* vapor-phase conversion of SiH3N(CH3)2 and SiH2I2 into SiH3I and SiH2IN(CH3)2 by exchange of ligands: PBE0-D3(BJ)//ωB97X-D3(BJ) (remark: not checked against measurements) reaction enthalpy at 298 K -23.6 kJ/mol
* gas-phase formation of In(CH3O)(CH3)2 and CH4 from In(CH3)3 and CH3OH by protonolysis: PBE0-D3(BJ)//ωB97X-D3(BJ) reaction enthalpy at 298 K -66.5 kJ/mol
* gas-phase reaction HfCl4 + cyclo[NHSiH2NHSiH2] → Hf(NHSiH2NHSiH2Cl)Cl3, second reactant: a molecular model of a silazane ring of two Si; surface modeled: silicon nitride: PBE0-D3(BJ)//ωB97X-D3(BJ) (remark: not checked against measurements; the new group bends back onto the metal, which a surface may not allow; a structure keeps a stray imaginary mode) reaction enthalpy at 298 K -104.9 kJ/mol
* the gas-phase reaction Se(OiPr)2 → Se(OH)(OiPr) + propene: PBE0-D3(BJ) (remark: not checked against measurements) reaction enthalpy at 298 K 80.6 kJ/mol, reaction entropy at 298 K and 1 bar 191 J/(mol K)
* gas-phase reaction Al(N(CH3)2)2(MeCp) → Al(N(CH3)2)2 + MeCp: r2SCAN+rVV10//PBE0-D3(BJ) (remark: not checked against measurements) reaction enthalpy at 298 K 293.2 kJ/mol
* gas-phase reaction Ir(EtCp)(CO)2 → Ir(CO)2 + EtCp: rev-vdW-DF2//PBE0-D3(BJ) (remark: not checked against measurements; spin-orbit coupling is treated only roughly) reaction enthalpy at 298 K 383.0 kJ/mol
* gas-phase reaction CH3CH2OH → CH3CHOH + H: r2SCAN+rVV10//PBE0-D3(BJ) (remark: not checked against measurements) reaction enthalpy at 298 K 370.5 kJ/mol
* gas-phase abstraction pathway from WCl5 + SiH3 to WCl4 + SiH3Cl: ωB97M-V//ωB97X-D3(BJ) (remark: this method missed its lab check on transition metals' reaction enthalpies; strong spin-orbit coupling is left out) reaction enthalpy at 298 K -215.5 kJ/mol, Gibbs energy of reaction at 100 °C and 1 bar -217.9 kJ/mol, Gibbs energy of reaction at 200 °C and 1 bar -218.0 kJ/mol, Gibbs energy of reaction at 300 °C and 1 bar -217.9 kJ/mol, Gibbs energy of reaction at 400 °C and 1 bar -217.6 kJ/mol
* the gas-phase reaction Al(CH3CH(CH2)CH3)2(MeCp) → Al(CH3CH(CH2)CH3)(MeCp) + CH3CH(CH2)CH3: PBE0-D3(BJ) (remark: not checked against measurements) reaction enthalpy at 298 K 293.4 kJ/mol, reaction entropy at 298 K and 1 bar 206 J/(mol K)
* gas-phase reaction Mo((CH3)3CN)2(N(CH3)2)2 → Mo(CH3C(CH3)N)((CH3)3CN)(N(CH3)2)2 + CH3: optB88-vdW//PBE0-D3(BJ) (remark: not checked against measurements) reaction enthalpy at 298 K 256.0 kJ/mol
* abstraction IrCl(CO)3(g) + H(g) → Ir(CO)3(g) + HCl(g): ωB97M-V//ωB97X-D3(BJ) (remark: this method missed its lab check on transition metals' reaction enthalpies; strong spin-orbit coupling is left out) reaction enthalpy at 298 K -40.1 kJ/mol, Gibbs energy of reaction at 100 °C and 1 bar -57.8 kJ/mol, Gibbs energy of reaction at 200 °C and 1 bar -62.6 kJ/mol, Gibbs energy of reaction at 300 °C and 1 bar -67.2 kJ/mol, Gibbs energy of reaction at 400 °C and 1 bar -71.6 kJ/mol
* gas-phase reaction TeH(OtBu) → TeH(OH) + Me2C=CH2: CCSD(T)//PBE0-D3(BJ) (remark: not checked against measurements) reaction enthalpy at 298 K 68.0 kJ/mol
* gas-phase reaction Sn(OtBu)2 → Sn(OH)(OtBu) + Me2C=CH2: CCSD(T)//PBE0-D3(BJ) (remark: not checked against measurements) reaction enthalpy at 298 K 58.5 kJ/mol
* gas-phase reaction MoH2Cp2 + Si(NH2)4 → MoH2(NHSi(NH2)3)Cp + CpH, second reactant: a molecular model of an amino group; surface modeled: silicon nitride: ωB97M-V//ωB97X-D3(BJ) (remark: not checked against measurements; the new group bends back onto the metal, which a surface may not allow) reaction enthalpy at 298 K 145.6 kJ/mol, Gibbs energy of reaction at 100 °C and 1 bar 136.4 kJ/mol, Gibbs energy of reaction at 200 °C and 1 bar 134.6 kJ/mol, Gibbs energy of reaction at 300 °C and 1 bar 133.1 kJ/mol, Gibbs energy of reaction at 400 °C and 1 bar 131.6 kJ/mol
* the gas-phase oxidative addition Ir(acac) + HI → IrH(acac)I, acac: acetylacetonate: PBE0-D3(BJ)//ωB97X-D3(BJ) (remark: the same calculation in ωB97M-V missed its lab check on transition metals' reaction enthalpies) reaction enthalpy at 298 K -287.3 kJ/mol
* the gas-phase ligand exchange NbH3Cp2 + SiH3N(CH3)2 → NbH2(N(CH3)2)Cp2 + SiH4: ωB97M-V//ωB97X-D3(BJ) (remark: not checked against measurements) reaction enthalpy at 298 K 77.9 kJ/mol, Gibbs energy of reaction at 100 °C and 1 bar 89.5 kJ/mol, Gibbs energy of reaction at 200 °C and 1 bar 92.7 kJ/mol, Gibbs energy of reaction at 300 °C and 1 bar 95.9 kJ/mol, Gibbs energy of reaction at 400 °C and 1 bar 99.1 kJ/mol
* vapor-phase conversion of HfI4 and Al(CH3)3 into Hf(CH3)I3 and Al(CH3)2I by exchange of ligands: PW6B95-D3(BJ)//ωB97X-D3(BJ) (remark: not checked against measurements) reaction enthalpy at 298 K 17.6 kJ/mol
* gas-phase reaction InH2(NCO) → InH + HNCO: CCSD(T)//PBE0-D3(BJ) (remark: not checked against measurements) reaction enthalpy at 298 K 69.4 kJ/mol
* gas-phase reaction Ga(OMe)3 + HF → GaF(OMe)2 + MeOH: r2SCAN-D4//PBE0-D3(BJ) (remark: not checked against measurements) reaction enthalpy at 298 K -30.2 kJ/mol
* the gas-phase reaction In(NEt2)3 + NH3 → In(NH2)(NEt2)2 + HNEt2: r2SCAN-D4//PBE0-D3(BJ) (remark: not checked against measurements) reaction enthalpy at 298 K -3.3 kJ/mol
* gas-phase reaction ZrBr4 + H2O → ZrBr3(OH) + HBr: ωB97M(2)//PBE0-D3(BJ) (remark: not checked against measurements) reaction enthalpy at 298 K 15.1 kJ/mol
* vapor-phase conversion of TiCl4 and SiH2I2 into TiCl3I and SiH2ClI by exchange of ligands: CCSD(T)//ωB97X-D3(BJ) (remark: not checked against measurements) reaction enthalpy at 298 K -7.4 kJ/mol
* gas-phase reaction Hf(CH3CH2NCH3)4 + SiH3OH → Hf(CH3CH2NCH3)3(OSiH3) + CH3CH2NHCH3, second reactant: a molecular model of a lone silanol, in its smallest model; surface modeled: silica: ωB97M-V//ωB97X-D3(BJ) (remark: not checked against measurements) reaction enthalpy at 298 K -103.1 kJ/mol, Gibbs energy of reaction at 100 °C and 1 bar -106.5 kJ/mol, Gibbs energy of reaction at 200 °C and 1 bar -107.1 kJ/mol, Gibbs energy of reaction at 300 °C and 1 bar -107.4 kJ/mol, Gibbs energy of reaction at 400 °C and 1 bar -107.6 kJ/mol
* gas-phase reaction BiH2Ph → BiH + C6H6: ωB97M-V//PBE0-D3(BJ) (remark: not checked against measurements; spin-orbit coupling is treated only roughly) reaction enthalpy at 298 K -28.2 kJ/mol, Gibbs energy of reaction at 298 K and 1 bar -60 kJ/mol, Gibbs energy of reaction at 500 K and 1 bar -82 kJ/mol, Gibbs energy of reaction at 700 K and 1 bar -103 kJ/mol
* the gas-phase reaction SiH2F2 → SiHF2 + H: rev-vdW-DF2//PBE0-D3(BJ) (remark: not checked against measurements) reaction enthalpy at 298 K 386.6 kJ/mol
* gas-phase reaction POCl3 + NH3 → POCl2(NH2) + HCl: PBE0-D3(BJ) (remark: not checked against measurements) reaction enthalpy at 298 K -23.4 kJ/mol, reaction entropy at 298 K and 1 bar 11 J/(mol K)
* gas-phase reaction SiCl3CH2CHCH2 → SiCl3CHCHCH2 + H: PBE0-D3(BJ) (remark: not checked against measurements) reaction enthalpy at 298 K 341.9 kJ/mol, reaction entropy at 298 K and 1 bar 114 J/(mol K)
* the gas-phase reaction TaCl4(OiPr) → TaHCl4 + Me2CO: ωB97M-V//PBE0-D3(BJ) (remark: not checked against measurements) reaction enthalpy at 298 K 205.9 kJ/mol, Gibbs energy of reaction at 298 K and 1 bar 153 kJ/mol, Gibbs energy of reaction at 500 K and 1 bar 115 kJ/mol, Gibbs energy of reaction at 700 K and 1 bar 77 kJ/mol
* gas-phase reaction TaHF4 → TaF3 + HF: CCSD(T)//PBE0-D3(BJ) (remark: not checked against measurements) reaction enthalpy at 298 K 274.2 kJ/mol
* homogeneous gas reaction ZrCl4 + SiF2 → Zr(SiClF2)Cl3 (bond insertion): PW6B95-D3(BJ)//ωB97X-D3(BJ) (remark: the same calculation in ωB97M-V missed its lab check on transition metals' reaction enthalpies; the bond is only partly broken in the product) reaction enthalpy at 298 K -31.5 kJ/mol
* gas-phase abstraction Ir(EtCp)(chd) + H → Ir(cyclo[CH2CHCHCHCHCH])(EtCp) + H2, chd: 1,3-cyclohexadiene: PBE0-D3(BJ)//ωB97X-D3(BJ) (remark: the same calculation in ωB97M-V missed its lab check on transition metals' reaction enthalpies) reaction enthalpy at 298 K -54.0 kJ/mol
* gas-phase reaction Al(N(CH3)2)(CH3)2 → AlH(CH3)2 + CH3NCH2: r2SCAN-D4//PBE0-D3(BJ) (remark: the same calculation in ωB97M-V missed its lab check) reaction enthalpy at 298 K 193.9 kJ/mol